B3LYP-D4/C-PCM predicts that the second transition state in the aqueous oxidation of the Si-Ge bond of SiH2(OH)-GeH3 (a cluster model of SiGe) by peracetic acid with HF (3 further explicit waters, etchant at 1 mol/L, its parts already together, multistep oxidation; at this point: Si-O forms and H transfer) has a Si-Ge distance (bond to the leaving group) of 2.421 Å, a magnitude of the imaginary frequency of 190 cm-1, a Si-O distance (forming bond) of 2.222 Å and an angle between the forming bond and the bond to the leaving group of 79 degrees.

B3LYP-D4/C-PCM gives transition state 2 of the aqueous-phase SiH2(GeH3)-GeH3 + HF reaction (Si–Ge scission, cluster model of SiGe) (4 further explicit waters, etchant at 1 mol/L, associative path; at this point: Si-Ge breaks) a Si-Ge distance (bond to the leaving group) of 2.876 Å and a magnitude of the imaginary frequency of 82 cm-1.

B3LYP-D4/C-PCM gives TS2, oxidation of Si-Ge by the HO2⁻ ion in water, cluster Si(GeH3)(OH)2-GeH3 (model of SiGe) (6 further explicit waters, etchant at 1 mol/L, multistep oxidation; at this point: Ge-O forms, Si-Ge breaks, O-O breaks and H transfer) a Si-Ge distance (bond to the leaving group) of 2.550 Å and a magnitude of the imaginary frequency of 447 cm-1.

B3LYP-D4/C-PCM gives the first intermediate in the aqueous oxidation of the Si-Ge bond of Si(OH)-Ge at a corner of a ten-atom cage cut from silicon and capped with H, as on a (111) face, with Si elsewhere (a cluster model of SiGe) by H2O2 (3 further explicit waters, etchant at 1 mol/L, multistep oxidation; at this point: adduct) a Si-Ge distance (bond to the leaving group) of 2.579 Å.

B3LYP-D4/C-PCM predicts that the intermediate in aqueous HO2⁻ oxidation of the Si-Ge bond in the Si(OH)F2-GeH3 SiGe cluster model (3 further explicit waters, etchant at 1 mol/L, multistep oxidation; at this point: adduct) has a Si-Ge distance (bond to the leaving group) of 2.416 Å.

B3LYP-D4/C-PCM gives the second intermediate in the aqueous cleavage of the Si-Ge bond of SiH(OH)2-GeH3 (a cluster model of SiGe) by F⁻ with NH4⁺ (3 further explicit waters, etchant at 1 mol/L, its parts already together, associative path; at this point: with the bond broken and a new group on the center) a Si-Ge distance (bond to the leaving group) of 4.181 Å, a Si-F distance (new bond) of 1.619 Å and an angle between the new bond and the bond to the leaving group of 149 degrees.

B3LYP-D4/C-PCM gives the third transition state (TS3) on the pathway in which NH2O⁻ attacks Si(GeH3)2(OH)-GeH3 (a cluster representing SiGe) in water and cleaves its Si–Ge bond (3 further explicit waters, etchant at 1 mol/L, associative path; at this point: H transfer) a Si-Ge distance (bond to the leaving group) of 4.119 Å and a magnitude of the imaginary frequency of 1285 cm-1.

B3LYP-D4/C-PCM gives the third transition state in the aqueous cleavage of the Si-Ge bond of Si(GeH3)2(OH)-GeH3 (a cluster model of SiGe) by F⁻ with NH4⁺ (3 further explicit waters, etchant at 1 mol/L, its parts already together, associative path; at this point: H transfer) a Si-Ge distance (bond to the leaving group) of 4.150 Å and a magnitude of the imaginary frequency of 1171 cm-1.

B3LYP-D4/C-PCM gives the intermediate in the aqueous oxidation of the Si-Ge bond of Si(OH)2F-GeH3 (a cluster model of SiGe) by HO2⁻ (3 further explicit waters, etchant at 1 mol/L, multistep oxidation; at this point: adduct) a Si-Ge distance (bond to the leaving group) of 2.419 Å.

B3LYP-D4/C-PCM predicts that the second intermediate in the cleavage of the Si–Ge bond of the SiGe cluster model SiF3-Ge(GeH3)3 by HF2⁻ in aqueous solution (3 further explicit waters, etchant at 1 mol/L, associative path; at this point: adduct) has a Si-Ge distance (bond to the leaving group) of 2.474 Å.

B3LYP-D4/C-PCM predicts that the intermediate in the aqueous cleavage of the Si-Ge bond of SiH2(GeH3)-GeH3 (a cluster model of SiGe) by water (2 further explicit waters, in pure water, direct path with no adduct; at this point: with the bond broken and a new group on the center) has a Si-Ge distance (bond to the leaving group) of 4.145 Å, a Si-O distance (new bond) of 1.682 Å and an angle between the new bond and the bond to the leaving group of 47 degrees.